Calculated properties

Task: estimate the HSE06 result for tetragonal Rh4Co (I4/m, no. 87).
Answer: lowest optical-branch frequency at the BZ center (negative for an imaginary mode) 141.2 cm⁻¹

Q: What does GGA-PBEsol give for B2 ZrCu (under uniaxial strain of +4.5% in the [111] direction, other dimensions fixed)?
A: The lowest optical-branch frequency at the BZ center (negative for an imaginary mode) is 128.0 cm⁻¹.

Q: What does PET-OMat-S (machine-learned potential) give for orthorhombic Ir3FeNb2 (Cmmm, no. 65)?
A: The lowest optical-branch frequency at the BZ center (negative for an imaginary mode) is 72.62 cm⁻¹.

Q: What does PET-OMat-S (machine-learned potential) give for tetragonal MnYC (P4_2/mmc, no. 131) (remark: not the ground state)?
A: The lowest optical-branch frequency at the BZ center (negative for an imaginary mode) is 106.7 cm⁻¹.